DFT results

1. CO (Pnma), at 1 GPa: mBJ (remark: doubtful) direction-averaged hole mass mh (harmonic mean) 6.668 m_e
2. triclinic CH7Al3O (P-1, No. 2): DFT-LDA direction-averaged hole mass mh (harmonic mean) 1.090 m_e
3. Rb2KAg3Sb2 (R-3m): mBJ direction-averaged hole mass mh (harmonic mean) 0.948 m_e
4. triclinic H3CdSI3 (P1, No. 1): rev-vdW-DF2 (remark: doubtful) direction-averaged hole mass mh (harmonic mean) 0.981 m_e
5. kyanite (Al2SiO5) (P-1), -1.6% uniaxial strain along [100]: r2SCAN meta-GGA direction-averaged hole mass mh (harmonic mean) 2.507 m_e, E(ε) − E(0) 2.855 meV atom⁻¹, tension-positive uniaxial stress -5.918 GPa
6. monoclinic Ba2Bi2O7 (C2/m, No. 12): r2SCAN meta-GGA (remark: doubtful) direction-averaged hole mass mh (harmonic mean) 2.387 m_e
7. Ge2SeTe (Pmn21): DFT-LDA direction-averaged hole mass mh (harmonic mean) 0.232 m_e
8. cubic Ba2UNiO6 (Fm-3m, No. 225): PBEsol+U (remark: doubtful) direction-averaged hole mass mh (harmonic mean) 1.343 m_e